Calculated properties

* Si2CGe [Cm], neutral Si-on-C antisite (site 3 of 3), 24-atom cell, from the pure elements: DFT-PBEsol defect formation energy 0.42 eV